Computed values

When YTbLa₂Ca₇O₉ (Cmmm, No. 65) is calculated with r2SCAN0 (remark: 4f moments left out), the magnetic moment is 0.06 μB per atom.
When TiMgLuH₇ (P-1, No. 2) is calculated with r2SCAN+rVV10, the magnetic moment is 0.02 μB per atom.
When AlPO4 (Fmmm) is calculated with DFT-r2SCAN, the magnetic moment is 0.00 μB per atom.
When Ru2Si (Pnma) is calculated with DFT-r2SCAN, the magnetic moment is 0.00 μB per atom.
We ran DFT-r2SCAN on Mn₂Si₃O₈ (P222₁, No. 17) and found that its magnetic moment is 0.00 μB per atom.
When Fe2Ti2O7 (C2/c) is calculated with r2SCAN+U, the magnetic moment is 0.00 μB per atom.
We ran r2SCAN+rVV10 on RuBiAgO₄ (P1, No. 1) and found that its magnetic moment is 0.00 μB per atom.
We ran DFT-r2SCAN on Mo₂ZrO₅ (P1, No. 1) (remark: the magnetic order is undecided) and found that its magnetic moment is 0.01 μB per atom.